Computed values

At the r2SCAN+rVV10 level, Sb_3/β-Si3N4(10-10), NH2 density 4.5 nm⁻², NH density 4.5 nm⁻² (lowest form found, unreacted with the surface) (remark: this method missed its lab check; may include a change of the surface itself) shows a detachment energy of one atom to an isolated adatom of 2.40 eV. According to RPBE, a 6-atom W cluster on bare NiAl(110) (lowest form found, unreacted with the surface) (remark: the same calculation in r2SCAN+rVV10 missed its lab check; a larger cell may hold a lower, longer shape; rests on an intact structure that is metastable against reacting with the surface) has a detachment energy of one atom to an isolated adatom of 2.39 eV.